crystal; space group; functional; result
hexagonal ThAl3; #194; PBEsol, quasi-harmonic to first order; "αL (directional mean, 300 K, PBEsol) 9.9 10⁻⁶/K; average linear thermal expansion coefficient from 300 to 1000 K calculated with PBEsol 10.6 10⁻⁶/K; thermodynamic Gruneisen parameter γth from PBEsol at room temperature 1.43"
TaRe; Pm-3m; PBEsol, quasi-harmonic to first order; "αL (directional mean, 300 K, PBEsol) 4.7 10⁻⁶/K; average linear thermal expansion coefficient from 300 to 1000 K calculated with PBEsol 4.9 10⁻⁶/K; thermodynamic Gruneisen parameter γth from PBEsol at room temperature 1.69"
hexagonal Sc2Re3Al; #194; PBEsol, quasi-harmonic to first order; "αL (directional mean, 300 K, PBEsol) 6.5 10⁻⁶/K; average linear thermal expansion coefficient from 300 to 1000 K calculated with PBEsol 7.0 10⁻⁶/K; thermodynamic Gruneisen parameter γth from PBEsol at room temperature 1.59; PBEsol thermal pressure coefficient at room temperature 3.69 MPa/K"
schiavinatoite (NbBO4); -; PBEsol, quasi-harmonic to first order; "αL (directional mean, 300 K, PBEsol) 3.3 10⁻⁶/K; average linear thermal expansion coefficient from 300 to 1000 K calculated with PBEsol 4.8 10⁻⁶/K; thermodynamic Gruneisen parameter γth from PBEsol at room temperature 0.89"